## alpha-Al2O3 (R-3c), C on Al's site next to Ca on Al's site, charge -2, C1 symmetry
PBEsol at r2SCAN's lattice results
shortest C–O bond length at the defect: 1.315 angstrom

## wurtzite GaN (P63mc), interstitial N, charge -1, Cs symmetry, local vibrational mode: the 3rd highest of 5
r2SCAN meta-GGA results
kinetic energy distribution (KED) fraction for the N atom in the defect: 0.86
mode KE fraction on one Ga at 1.84 Å from defect N (higher of 2 values): 0.04
kinetic energy fraction of the mode localized on the smaller contributor of the 2 Ga neighbors at 1.84 Å from the defect N: 0.04
vibration angle of the defect's N atom with respect to the c-axis: 90 deg

## clean (110) facet of Mo, reaction Mo(cht)(CO)3 → Mo(cht)(CO)3* (between the inhibitors; Mo(cht)(CO)3 = tricarbonyl(cycloheptatriene)molybdenum) at a full inhibitor layer of bis(dimethylamino)dimethylsilane (bound by SiMe2(NMe2)2 → SiC6H17N2* + ½ H2; 2.0 per nm²), 1.54 nm² periodic slab, gas held at 10 Pa
transition-state theory on rev-vdW-DF2//r2SCAN+rVV10 results
remark: not checked against measurements; from a constrained structure, not a true saddle; the inhibitors move aside, over an unknown barrier; the top may be a constrained point on the way into the layer; with estimated vibrations
log10(k/s⁻¹) from the adsorbed state at 250 °C: 0.6

## amorphous TiO₂ film surface with an areal OH density of 4.1/nm², reaction Ru(acac)3 → Ru(acac)2* + acac* (Ru(acac)3 = tris(acetylacetonato)ruthenium), supercell area of 1.46 nm²
HSE06-D3(BJ)//r2SCAN+rVV10 results
remark: r2SCAN+rVV10 missed its lab check on barriers; one patch of a glass that a learned potential made
ΔETS (vs. separated reactants): -0.17 eV

## isolated slab with 8 metal-atom layers built from bulk ferroelectric Pca21 ZrO₂ in the (101) orientation, polar axis ∥ c, 1 (O → 2 F)/37 Å² on each face, +/− faces defined by as-cut P
r2SCAN+rVV10 results
remark: not checked against measurements; the film left that phase as it relaxed, and what it became depends on the search; the k-mesh can miss a band edge
IP of the P+ surface: 8.10 eV
ionization potential (IP) of the negative polar face: 8.09 eV
Eea (positively polarised face): 3.77 eV
P− surface electron affinity: 3.76 eV
theoretical bandgap (counting any surface states): 4.33 eV

## amorphous In2O3, O atom (bonded to 4 In; 3.02 Å from the defect) at an O vacancy holding one H (charge +1; as H on metal; the missing O was bonded to 3 In; nearest metals In at 2.1 Å, In at 2.3 Å, In at 3.1 Å, In at 3.7 Å and In at 3.9 Å)
r2SCAN meta-GGA results
remark: not checked against measurements; a learned potential made the glass; includes a lasting rearrangement of the glass; without the cell's charged background, about 0.2 eV higher per unit of positive charge; with the core hole its sign may differ
initial-state O 1s core-level binding energy shift relative to the O average in the defect-free film: 0.32 eV
initial-state contribution to the O 1s binding energy shift, referenced to the same atom with no defect present: 0.27 eV

## hexagonal boron nitride, O_N center, at the measured lattice, charge 0, spin 1/2, about Cs symmetry, nucleus: N with 3 B at 1.44 to 1.45 Å, 3.7 Å from the atom with the most spin
r2SCAN on HSE06 geometries results
¹⁴N quadrupole coupling constant e²qQ/h: -0.04 MHz
Voronoi atomic spin population ρ: 0.001 electrons

## PbS (Fm-3m), slip by 1/6[-1-12] on (111)
LDA on r2SCAN geometries results
remark: not checked against measurements; the crystal is soft or unstable, so it depends on the cell's height
unstable stacking energy, atoms relaxed only perpendicular to the fault plane: 396 mJ/m²
generalized stacking fault energy (GSFE) at the end of the slip path, relaxed only normal to the fault plane: 349 mJ/m²

## aqueous reaction H2O + H16Si10 (SMILES [SiH2]1[SiH]2[SiH2][SiH]3[SiH2][SiH]1[SiH2][SiH]([SiH2]2)[SiH2]3) → H16OSi10 (SMILES O[Si]12[SiH2][SiH]3[SiH2][SiH]([SiH2][SiH]([SiH2]3)[SiH2]1)[SiH2]2) + H2, purely implicit solvation in pure water, undissociated molecules at 1 M
r2SCAN-D4/SMD//B3LYP-D4 results
remark: checked against only a few measurements
free energy of reaction ΔGr (T = 25 °C): -42.5 kJ mol⁻¹

## O-doped Pd(100) (one substitutional dopant, site 1.9 Å below the surface), O displaced from the lattice site after relaxation
r2SCAN+rVV10 on rescaled rev-vdW-DF2 geometries results
remark: the same calculation in rev-vdW-DF2 missed its lab check on pure metals; metastable, as the impurity lies over 1 eV lower away from the site
E_sub (O from H₂O(g) − H₂(g), Pd to Pd(s)): 3.35 eV
E_segr from a like site at 3.9 Å depth to this site (negative if exothermic): 0.04 eV

## amorphous SiO₂ film surface with an areal OH density of 4.1/nm², reaction O-H* + Zr(NMe2)4 → O-Zr(NMe2)3* + HNMe2 (Zr(NMe2)4 = tetrakis(dimethylamido)zirconium) at a full inhibitor layer of bis(dimethylamino)dimethylsilane (bound by SiMe2(NMe2)2 + H* → SiC4H12N* + C2H7N; 2.1 per nm²), supercell area of 1.45 nm²
r2SCAN+rVV10 results
remark: one patch of a glass that a learned potential made; the slab has a lower form
Bader net atomic charge of the reacting O at the saddle point: -1.54 e
Bader net atomic charge of the reacting H at the saddle point: 0.61 e
Bader net atomic charge of the reacting Zr at the saddle point: 2.37 e
Bader net atomic charge of the reacting N at the saddle point: -1.27 e

## Pca2₁ HfO₂ with 18.8% Dy on cation sites, compensated by vacancies on 4.69% of O sites, cell and ions relaxed to zero stress, single Hf₂₆Dy₆O₆₁ SQS cell
r2SCAN+rVV10 results
remark: the polar phase is strongly distorted
average volume per cation: 34.06 Å^3
avg. polar displacement of anions vs. ideal fluorite lattice sites: 0.170 angstrom

## one Ta atom on free-standing pristine monolayer 1H-MoSe2
HSE06+rVV10 on r2SCAN+rVV10 geometries results
remark: the same calculation in r2SCAN+rVV10 missed its lab check; a lower state that displaces an atom of the sheet isn't counted
binding energy at the most stable site, relative to the free atom (positive = bound): 4.95 eV

## the gas-phase dissociative ionization e⁻ + SiMe3(OiPr) → SiMe3⁺ + OiPr + 2 e⁻
ωB97M-V//ωB97X-D3(BJ) results
remark: not checked against measurements
thermodynamic threshold (T = 0 K): 11.21 eV

## gaseous SnCl3(NHtBu)
PBE0-D3(BJ) results
molecular dipole moment: 3.54 D
E_HOMO: -7.62 eV
theoretical energy difference between the LUMO and the HOMO: 5.37 eV
zero-point correction: 372.1 kJ mol⁻¹
S°_298: 488 J/(mol K)
strongest IR band position (harmonic): 1247 1/cm

## porous organosilicate glass (SiCOH) with a CH3:Si ratio of 2:3 (Si₂₇C₁₈O₄₅H₅₄ model), reaction Si-O + H2O → Si-OH + H-O of one molecule with one Si-O bond, for cleavage of one 1.61 Å bond selected for a low transition-state energy, where the attacked Si has 4 O neighbors and the departing O has 2 Si neighbors, with an Si–O–Si angle of 148°
PBE0-D3(BJ) on r2SCAN+rVV10 geometries results
remark: the glass is a bond-switching model
theoretical Eg(Γ) before the molecule arrives: 7.77 eV
theoretical HOMO–LUMO gap of the reactant-complex cell at Γ: 7.24 eV
theoretical supercell bandgap at the Γ point in the transition state: 7.67 eV
theoretical Eg(Γ) of the product cell: 7.77 eV

## NH₃(a) + Br(a) → NH₂(a) + HBr(a) on TaSi₂(101̄2) (Si-terminated)
RPBE//rev-vdW-DF2 results
activation barrier from reactants adsorbed at infinite separation: 1.32 eV

## B2 HgLi
PBEsol + Boltzmann transport with electron-phonon scattering results
remark: the same calculation in r2SCAN missed its lab check on Hall coefficients for a constant mean free path
ordinary Hall coefficient R0 in the weak-field limit at 295 K (negative for electron-like carriers): -0.982 ×10⁻¹⁰ m³/C
lattice-scattering-limited Hall mobility at 295 K: 11 cm2/V·s

## pristine GaAs(110), surface Ga atom (bonded to 3 As, and to O of the adsorbate; 0.5 Å below the adsorbate-free surface's top heavy atom; one of 2 alike) beside reacted O3 (split into O2 (on As and Ga) and O (on Ga)), surface coverage 0.74 nm⁻²
r2SCAN ΔSCF on r2SCAN+rVV10 geometries results
remark: its lab check passed, but had no case like this; its calibration, in a metal, may not carry over; other products may be lower
Ga 2p3/2 core-level binding energy (CLBE, from the surface's pre-adsorption vacuum level, aligned to one measured peak): 1122.01 eV

## β-ZrF4(100) with one added ZrF4 unit, reaction Zr(CH3)4* → Zr(CH3)4(g) at the added Zr atom (originally bonded to 6 F), 1.54 nm² cell
HSE06-D3(BJ)//r2SCAN+rVV10 results
remark: not checked against measurements
ΔE_des of the etch product: 1.32 eV

## pseudomorphic Al overlayer on Au(110)
r2SCAN+rVV10 results
remark: this method missed its lab check on wetting
differential formation energy per atom of monolayer 3 (reference: unstrained bulk metal): -0.19 eV
energy to add 2 monolayers together from the unstrained bulk metal, per cell with one atom in each: -0.63 eV

## amorphous In-Ga-Zn oxide (In:Ga:Zn = 10:1:1), O atom (bonded to 2 In and 1 Ga; 2.73 Å from the defect) at interstitial H (charge -1; as H on metal; nearest metals In at 2.0 Å, In at 2.0 Å, In at 2.5 Å, In at 3.0 Å and Zn at 3.1 Å)
LAK on r2SCAN geometries results
remark: such values missed their lab check; a learned potential made the glass; usually not the lowest form at this charge
¹⁷O quadrupolar coupling constant C_Q: 4.42 MHz

## one added water molecule (whole or as two hydroxyls) in amorphous In-Ga oxide (In:Ga = 1:2), at a site beside a void where it rests at charge 0 as two hydroxyls, with O bonded to In at 2.12 Å, In at 2.17 Å, and O bonded to Ga at 1.93 Å, In at 2.19 Å
DD-PBE0 results
remark: a learned potential made the glass; not checked against measurements, and a related check on crystals missed; one site in one model
energy of the hydroxyl pair with respect to the undissociated molecule: -0.22 eV

## CuInP2S6-type monolayer of CuInP2Se6, relaxed from a polar start, dipole pointing up
r2SCAN+rVV10 results
remark: another form is lower than the polar one
unit cell length a: 6.416 angstrom